Computed values

crystal	symmetry	method	result
Hf2B2O7	C2/m	DFT-PBE	magnetic moment 0.0 μB/atom
NbLaBa₂O₆	C2/m, No. 12	DFT-HSE06	calculated least direct gap 4.72 eV; density 6.23 g/cm³; energy above competing phases 3 meV/atom
EuPt5	P6/mmm	DFT-r2SCAN	shear modulus 77 GPa; Young's modulus 204 GPa
CuAgRb₂F₆	P4/mbm, No. 127	DFT-r2SCAN	magnetic moment 0.0 μB/atom
Ni₆Mo₂Ta₁₁	Cmmm, No. 65	DFT-r2SCAN	volume 15 Å³/atom
SnFeF₇	Cmc2₁, No. 36	DFT-PBE	volume 16 Å³/atom
HfLi₂N₂	R3̄m, No. 166	DFT-r2SCAN	formation energy -1.0 eV/atom
AlGaO₃	R3̄, No. 148	DFT-r2SCAN	volume 9 Å³/atom
Ra2AgO4	I4/mmm	DFT-PBEsol	share of O p in the states at the Fermi level 76 %
CoFe₃MgSc	R3m, No. 160	DFT-r2SCAN	formation energy -0.1 eV/atom
Mg₂K₃SbO₆	C2/m, No. 12	DFT-HSE06	calculated least direct gap 5.22 eV
Fe₆Li₃O₁₀	P1, No. 1	r2SCAN+U	magnetic moment 1.1 μB/atom